Simulation summary

Compound	Symmetry	Case	Method	Remark	Result
Al2O3	-	O primary knock-on atom (PKA), corundum phase, 190 atoms, 0 K, one run, recoil atom 4-fold coordinated by Al, initial kinetic energy 42.8 eV, directed at ≈3° to [11-20] and 24° to the vector toward a coordinating atom, along a line passing 0.2 Å from the O atom 4.8 Å in front	r²SCAN molecular dynamics	-	final number of aluminum vacancies (V_Al) 0.00; final number of oxygen vacancies (V_O) 1; final N_int + N_off-site + N_antisite 2; like-atom replacement count 0.00; distance between the initial and final positions of the primary knock-on atom (PKA) 4.1 angstrom
interstitial Cl in amorphous In-Zn oxide (In:Zn = 1:3)	-	Fermi level at the conduction band minimum, against ½Cl2	HISS	a learned potential made the glass; not checked against measurements	formation energy spread (1σ) over sites at charge -1 0.23 eV
AlNi	Pm-3m, #221	N-O pair (both atoms off-center substitutionals on Ni sites), CsCl structure, supercell of 108 sites, d(N–O) = 2.65 Å, site-to-site distance 4.05 Å, 2 shared host neighbours, N coordination 4 Al + 1 Ni, O coordination 4 Al + 1 Ni	PBEsol on rescaled r²SCAN geometries	not checked against measurements; may include binding to the vacancies beside the guests; the interaction reaches far, so further shells and periodic images may matter	E_b (positive if bound) 0.442 eV
gas-phase dissociative ionization e⁻ + AlMeEt → AlEt⁺ + CH3 + 2 e⁻	-	-	PBE0-D3(BJ)//ωB97X-D3(BJ)	not checked against measurements	thermodynamic threshold energy at 0 K 9.35 eV
InGaZnO4 (amorphous)	-	O atom (neighbours Ga at 1.81 Å (which has 4 O), Zn at 1.96 Å (4 O), Zn at 1.96 Å (4 O); 2.81 Å from the defect) at an O vacancy (charge 0; the missing O was bonded to 1 In, 1 Ga and 2 Zn; nearest metals In at 1.7 Å, Ga at 1.7 Å, Zn at 2.4 Å, Zn at 2.8 Å and In at 3.6 Å)	r²SCAN ΔSCF	not checked against measurements; a learned potential made the glass	ΔBE(O 1s) relative to the O mean in the defect-free film -0.43 eV
a Si dangling bond (backed by two N and one O) with added H near the interface of SiO2 on Si3N4	-	0.7 Å into the amorphous Si3N4 from interface 2	HSE06	one site in one model; a lower structure may be missing; not checked against measurements	E_b(H) at constant q = 0 (vs. free H atom, E_b > 0 means bound) 4.02 eV; binding energy of H relative to a free H atom (positive if bound), Fermi level at midgap of amorphous Si3N4 4.02 eV; energy released on binding a free H atom, with the Fermi level at the conduction-band minimum of amorphous Si3N4 1.95 eV
CSi	P63mc, #186	4H polytype, uniaxial strain perpendicular to (0001), fixed lateral lattice parameters	HSE06 on r²SCAN geometries	on a coarse k-mesh that may miss the band edges	E_g at σ_max(r2SCAN) 2.60 eV
CN overlayer on Mo(321)	-	supercell area of 1.11 nm²	rev-vdW-DF2	-	work function Φ at 9.9 nm⁻² 5.93 eV; mean Bader charge per adsorbate at 9.9 per nm² -1.14 e; work function Φ at 10.8 nm⁻² 6.26 eV; mean Bader charge per adsorbate at 10.8 per nm² -1.08 e